Computed values

[r2SCAN] Pd3ScSn2 (space group Cmmm, #65): worst-axis ρ0λ = 23.2 ×10⁻¹⁶ Ω m²